PET-MAD-S 1.6+D3(BJ) (machine-learned potential) run on cubic perovskite barium metatitanate, -1% axial strain in the [001] direction finished: elastic strain energy = 1.064 meV/atom, uniaxial stress (tension positive) = -2.714 GPa
PET-OMat-S (machine-learned potential) run on BST 50/50 (P4/mmm), +3.6% isotropic strain within the (110) plane finished: elastic strain energy = 28.74 meV/atom, average in-plane stress (tensile positive) = 9.398 GPa